reaction cyclo[C(CH2CH3)CHCH(O)CHCHCH]* → PhEt* + O* on Mo(111), PhEt: ethylbenzene; harmonic transition-state theory on rev-vdW-DF2 (remark: this method missed its lab check on barriers); log10 of the forward rate constant in s⁻¹ at 200 °C 10.7; log10 of the forward rate constant in s⁻¹ at 300 °C 11.2; log10 of the forward rate constant in s⁻¹ at 400 °C 11.5; log10 of the reverse rate coefficient in s⁻¹ per surface site at 300 °C, for unit coverages of the reacting species 0.3
reaction Ru(cyclo[CH2CHCHCHCHCH])(cymene)* → Ru(cymene)* + cyclo[CH2CHCHCHCHCH]* on Ru(10-11), cymene: p-cymene; harmonic transition-state theory on rev-vdW-DF2 (remark: this method missed its lab check on barriers; the barrier may be too low, as DFT didn't follow the whole path; the barrier may be far too high, as the path may not begin at the reactant's lowest pose); log10 of the forward rate constant in s⁻¹ at 200 °C 3.0; log10 of the forward rate constant in s⁻¹ at 300 °C 4.9; log10 of the forward rate constant in s⁻¹ at 400 °C 6.2; log10 of the reverse rate coefficient in s⁻¹ per surface site at 300 °C, for unit coverages of the reacting species 0.7
reaction Rh(acac)(CO)2* → Rh(CO)2* + acac* on Rh(111) precovered with 3.8 NH per nm², 1.57 nm² cell, acac: acetylacetonate; harmonic transition-state theory on r2SCAN+rVV10//rev-vdW-DF2 (remark: the same calculation in rev-vdW-DF2 missed its lab check on clean surfaces' barriers; the slab's lower magnetic state isn't used; may be too fast, as any rise to the separated fragments isn't counted); log10 of the forward rate constant in s⁻¹ at 200 °C 3.7; log10 of the forward rate constant in s⁻¹ at 300 °C 5.6; log10 of the forward rate constant in s⁻¹ at 400 °C 6.9; common logarithm of the reaction probability per surface collision from the gas phase at 300 °C, layer blocking not included 0.0
dissociation of C<sub>2</sub>H<sub>5</sub>* into CH<sub>3</sub>CH* and H* on N-terminated ε-TaN(10-11); harmonic transition-state theory on r2SCAN+rVV10//rev-vdW-DF2 (remark: the same calculation in rev-vdW-DF2 missed its lab check on barriers); log10 of the forward rate constant in s⁻¹ at 200 °C 5.5; log10 of the forward rate constant in s⁻¹ at 300 °C 6.9; log10 of the forward rate constant in s⁻¹ at 400 °C 7.9; log10 of the reverse rate coefficient in s⁻¹ per surface site at 300 °C, for unit coverages of the reacting species 1.3
reaction Mo((CH3)3CN)2(N(CH3)2)(NH2)* → Mo((CH3)3CN)2(N(CH3)2)* + NH2* on Mo/N-terminated β-Mo2N(001); harmonic transition-state theory on optB88-vdW//rev-vdW-DF2 (remark: the same calculation in rev-vdW-DF2 missed its lab check on barriers; the program warned about an electronic state); log10 of the forward rate constant in s⁻¹ at 200 °C 3.1; log10 of the forward rate constant in s⁻¹ at 300 °C 4.9; log10 of the forward rate constant in s⁻¹ at 400 °C 6.2; log10 of the reverse rate coefficient in s⁻¹ per surface site at 300 °C, for unit coverages of the reacting species 9.4
the reaction Al(CH3)2Cl* + IrF6* → Al(CH3)2ClF* + IrF5* on Al/Ir-terminated IrAl(110); harmonic transition-state theory on r2SCAN+rVV10//rev-vdW-DF2 (remark: the same calculation in rev-vdW-DF2 missed its lab check on barriers; the surface itself rearranges; further bonds break past the saddle); log10 of the forward rate constant in site⁻¹ s⁻¹ at 200 °C and unit coverages 10.2; log10 of the forward rate constant in site⁻¹ s⁻¹ at 300 °C and unit coverages 10.7; log10 of the forward rate constant in site⁻¹ s⁻¹ at 400 °C and unit coverages 11.0
surface reaction Al(CH<sub>3</sub>)* + H* = Al* + CH<sub>4</sub>* on the Al/Rh-terminated (110) facet of RhAl; harmonic transition-state theory on optB88-vdW//rev-vdW-DF2 (remark: the same calculation in rev-vdW-DF2 missed its lab check on barriers); log10 of the forward rate constant in site⁻¹ s⁻¹ at 200 °C and unit coverages -7.8; log10 of the forward rate constant in site⁻¹ s⁻¹ at 300 °C and unit coverages -4.2; log10 of the forward rate constant in site⁻¹ s⁻¹ at 400 °C and unit coverages -1.7; log10 of the reverse rate coefficient in s⁻¹ per surface site at 300 °C, for unit coverages of the reacting species 0.8
SiI<sub>3</sub>N(C(CH<sub>3</sub>)(NCH<sub>3</sub>))(CH<sub>3</sub>)_ad → SiI<sub>2</sub>N(C(CH<sub>3</sub>)(NCH<sub>3</sub>))(CH<sub>3</sub>)_ad + I_ad on NiSi<sub>2</sub>(111) (Si termination); harmonic transition-state theory on rev-vdW-DF2 (remark: this method missed its lab check on barriers; a lower, chelated state may have been missed); log10 of the forward rate constant in s⁻¹ at 200 °C 12.4; log10 of the forward rate constant in s⁻¹ at 300 °C 12.4; log10 of the forward rate constant in s⁻¹ at 400 °C 12.4
elementary step CH<sub>3</sub>NH<sub>2</sub>* → CH<sub>3</sub>NH* + H* on the Si-terminated (011) surface of IrSi (axes b < a < c); harmonic transition-state theory on rev-vdW-DF2 (remark: this method missed its lab check on barriers); log10 of the forward rate constant in s⁻¹ at 200 °C 6.9; log10 of the forward rate constant in s⁻¹ at 300 °C 8.0; log10 of the forward rate constant in s⁻¹ at 400 °C 8.7; log10 of the reverse rate coefficient in s⁻¹ per surface site at 300 °C, for unit coverages of the reacting species 6.9; log10 of the reaction probability per incident gas molecule at 300 °C 0.0
dissociation of adsorbed HCHO into adsorbed HCO and H on F-precovered Ir(111) (13.6 F atoms per nm²), 1.03 nm² cell; harmonic transition-state theory on RPBE//rev-vdW-DF2; log10 of the forward rate constant in s⁻¹ at 200 °C 4.9; log10 of the forward rate constant in s⁻¹ at 300 °C 6.2; log10 of the forward rate constant in s⁻¹ at 400 °C 7.1; log10 of the reverse rate coefficient in s⁻¹ per surface site at 300 °C, for unit coverages of the reacting species 5.3
cyclo[CH<sub>2</sub>CH<sub>2</sub>CH<sub>2</sub>CH<sub>2</sub>CH<sub>2</sub>CH](ads) → cyclo[CH<sub>2</sub>CH<sub>2</sub>CH<sub>2</sub>CH<sub>2</sub>CHCH](ads) + H(ads) on the Si-terminated (111) surface of C54-TiSi<sub>2</sub>; harmonic transition-state theory on optB88-vdW//rev-vdW-DF2 (remark: the same calculation in rev-vdW-DF2 missed its lab check on barriers); log10 of the forward rate constant in s⁻¹ at 200 °C -0.9; log10 of the forward rate constant in s⁻¹ at 300 °C 1.4; log10 of the forward rate constant in s⁻¹ at 400 °C 3.1; log10 of the reverse rate coefficient in s⁻¹ per surface site at 300 °C, for unit coverages of the reacting species 4.3
the reaction Ti(CH3)(NH)Cl3* → Ti(CH3)Cl3* + NH* on N/Ti-terminated TiN(100); harmonic transition-state theory on rev-vdW-DF2 (remark: this method missed its lab check on barriers; the barrier may be too low, as DFT didn't follow the whole path); log10 of the forward rate constant in s⁻¹ at 200 °C -8.7; log10 of the forward rate constant in s⁻¹ at 300 °C -5.1; log10 of the forward rate constant in s⁻¹ at 400 °C -2.5; log10 of the reverse rate coefficient in s⁻¹ per surface site at 300 °C, for unit coverages of the reacting species -0.3
the reaction SiH4* → SiH3* + H* on Si-terminated tetragonal MoSi2(112) precovered with 7.3 O per nm², 1.24 nm² cell; harmonic transition-state theory on r2SCAN+rVV10//rev-vdW-DF2 (remark: the same calculation in rev-vdW-DF2 missed its lab check on clean surfaces' barriers; the surface itself rearranges; the layer rearranges into a lower form than its reference; the layer has a lower arrangement that the search missed; counts from the reactant's rearranged layer; may include a further rebuilding of the surface); log10 of the forward rate constant in s⁻¹ at 200 °C 3.5; log10 of the forward rate constant in s⁻¹ at 300 °C 4.9; log10 of the forward rate constant in s⁻¹ at 400 °C 5.9; log10 of the reverse rate coefficient in s⁻¹ per surface site at 300 °C, for unit coverages of the reacting species -6.2
reaction Al(N(CH3)2)(dmap)* → Al(N(CH3)2)* + dmap* on Al-terminated θ-CuAl2(001), dmap: 1-dimethylamino-2-propoxide; harmonic transition-state theory on optB88-vdW//rev-vdW-DF2 (remark: the same calculation in rev-vdW-DF2 missed its lab check on barriers); log10 of the forward rate constant in s⁻¹ at 200 °C -1.7; log10 of the forward rate constant in s⁻¹ at 300 °C 0.9; log10 of the forward rate constant in s⁻¹ at 400 °C 2.7; log10 of the reverse rate coefficient in s⁻¹ per surface site at 300 °C, for unit coverages of the reacting species 1.1
reaction SiI* → I* + Si* on Si-terminated ZrSi2(021) (axes c < a < b); harmonic transition-state theory on rev-vdW-DF2 (remark: this method missed its lab check on barriers); log10 of the forward rate constant in s⁻¹ at 200 °C 8.6; log10 of the forward rate constant in s⁻¹ at 300 °C 9.3; log10 of the forward rate constant in s⁻¹ at 400 °C 9.7; log10 of the reverse rate coefficient in s⁻¹ per surface site at 300 °C, for unit coverages of the reacting species 4.4
elementary step W(CH<sub>3</sub>)<sub>3</sub>(CH)* + * → W(CH<sub>3</sub>)<sub>3</sub>* + CH* on W(110); harmonic transition-state theory on rev-vdW-DF2 (remark: this method missed its lab check on barriers); log10 of the forward rate constant in s⁻¹ at 200 °C 6.4; log10 of the forward rate constant in s⁻¹ at 300 °C 7.4; log10 of the forward rate constant in s⁻¹ at 400 °C 8.1; log10 of the reverse rate coefficient in s⁻¹ per surface site at 300 °C, for unit coverages of the reacting species 5.0
NH* + O* -> OH* + N* step on the Ni(111) slab; harmonic transition-state theory on rev-vdW-DF2 (remark: this method missed its lab check on barriers); log10 of the forward rate constant in site⁻¹ s⁻¹ at 200 °C and unit coverages -2.1; log10 of the forward rate constant in site⁻¹ s⁻¹ at 300 °C and unit coverages 0.6; log10 of the forward rate constant in site⁻¹ s⁻¹ at 400 °C and unit coverages 2.5; log10 of the reverse rate coefficient in s⁻¹ per surface site at 300 °C, for unit coverages of the reacting species 4.7
the reaction AlH(CH3)2Cl* + Ti(CH3)Cl2* → Al(CH3)2Cl* + TiH(CH3)Cl2* on Al-terminated γ-TiAl(110); harmonic transition-state theory on r2SCAN+rVV10//rev-vdW-DF2 (remark: the same calculation in rev-vdW-DF2 missed its lab check on barriers; a bond is so stretched that an adsorbate may be little more than its pieces; the energy of spin polarization is rev-vdW-DF2's; the saddle is only one stage's, and another may be higher; the barrier may be far too high, as the path may not begin at the reactant's lowest pose; the path may not begin at the reactant's pose; DFT didn't follow the whole path; the slab's lower magnetic state isn't used); log10 of the forward rate constant in site⁻¹ s⁻¹ at 200 °C and unit coverages 8.2; log10 of the forward rate constant in site⁻¹ s⁻¹ at 300 °C and unit coverages 8.8; log10 of the forward rate constant in site⁻¹ s⁻¹ at 400 °C and unit coverages 9.3
the reaction CHOH* → COH* + H* on Co/Si-terminated CoSi(100); harmonic transition-state theory on RPBE//rev-vdW-DF2; log10 of the forward rate constant in s⁻¹ at 200 °C 5.9; log10 of the forward rate constant in s⁻¹ at 300 °C 7.2; log10 of the forward rate constant in s⁻¹ at 400 °C 8.1; log10 of the reverse rate coefficient in s⁻¹ per surface site at 300 °C, for unit coverages of the reacting species 10.2
AlCl* + H* → Al* + HCl* on the Al-terminated RuAl(100) surface; harmonic transition-state theory on RPBE//rev-vdW-DF2 (remark: the path may rise further; only an estimate, as no saddle converged); log10 of the forward rate constant in site⁻¹ s⁻¹ at 200 °C and unit coverages -3.0; log10 of the forward rate constant in site⁻¹ s⁻¹ at 300 °C and unit coverages 0.0; log10 of the forward rate constant in site⁻¹ s⁻¹ at 400 °C and unit coverages 2.2
the reaction CH2C(O)CHC(C)O* → CC(O)CHCO* + CH2* on Co(0001); harmonic transition-state theory on r2SCAN+rVV10//rev-vdW-DF2 (remark: the same calculation in rev-vdW-DF2 missed its lab check on barriers; its magnetic state may differ from rev-vdW-DF2's); log10 of the forward rate constant in s⁻¹ at 200 °C -0.2; log10 of the forward rate constant in s⁻¹ at 300 °C 2.2; log10 of the forward rate constant in s⁻¹ at 400 °C 3.9; log10 of the reverse rate coefficient in s⁻¹ per surface site at 300 °C, for unit coverages of the reacting species 11.9
SiBr<sub>3</sub>(ads) → SiBr<sub>2</sub>(ads) + Br(ads) on Si-terminated tetragonal WSi<sub>2</sub>(112); harmonic transition-state theory on rev-vdW-DF2 (remark: this method missed its lab check on barriers; the saddle has no imaginary mode on a rigid slab; the saddle is mainly another motion than the bond's breaking); log10 of the forward rate constant in s⁻¹ at 200 °C 11.1; log10 of the forward rate constant in s⁻¹ at 300 °C 11.3; log10 of the forward rate constant in s⁻¹ at 400 °C 11.4; log10 of the reverse rate coefficient in s⁻¹ per surface site at 300 °C, for unit coverages of the reacting species 6.7
*SiFCH3 → *SiCH3 + *F on CoSi2(111) (Si-terminated); harmonic transition-state theory on r2SCAN+rVV10//rev-vdW-DF2 (remark: the same calculation in rev-vdW-DF2 missed its lab check on barriers); log10 of the forward rate constant in s⁻¹ at 200 °C 3.7; log10 of the forward rate constant in s⁻¹ at 300 °C 5.3; log10 of the forward rate constant in s⁻¹ at 400 °C 6.4; log10 of the reverse rate coefficient in s⁻¹ per surface site at 300 °C, for unit coverages of the reacting species 4.9
dissociation of adsorbed C<sub>2</sub>H<sub>4</sub> into 2 adsorbed CH<sub>2</sub> on the Al/Co-terminated CoAl(110) surface; harmonic transition-state theory on RPBE//rev-vdW-DF2 (remark: the program warned about an electronic state); log10 of the forward rate constant in s⁻¹ at 200 °C 1.1; log10 of the forward rate constant in s⁻¹ at 300 °C 3.3; log10 of the forward rate constant in s⁻¹ at 400 °C 4.8; log10 of the reverse rate coefficient in s⁻¹ per surface site at 300 °C, for unit coverages of the reacting species 6.6; log10 of the reaction probability per incident gas molecule at 300 °C -8.6